{"formula": "a-SiO₂ (4.1 OH/nm²)", "case": "etch step (*O)2SiF2 + PF5(g) → (*O)SiF3 + *OPF4 (PF5 breaking the Si-O back bond; once the site has reacted with 1 HF), attack on the 1.59 Å bond of the Si with pre-reaction bonds to F (1.57, 1.58 Å) and O (1.59, 1.61 Å), in a cell of 1.45 nm²", "xc": "r²SCAN+rVV10", "remark": "one patch of a glass that a learned potential made; one site of one small amorphous model; the surface is metastable, as it has a lower form; so low a frequency is only rough", "lower bound on the magnitude of the TS imaginary frequency [cm^-1]": 69}
{"formula": "H-Si(110) surface with each top Si atom singly terminated", "case": "etch step (*Si)(*SiH)2SiH + HF(g) + H2O(g) → (*Si)(*SiH)SiHF + *SiH2 + H2O(g) (HF breaking the Si-Si chain bond, with H2O as the proton's relay), simulation box with 1.25 nm² in-plane area", "xc": "r²SCAN+rVV10", "lower bound on the magnitude of the TS imaginary frequency [cm^-1]": 1019}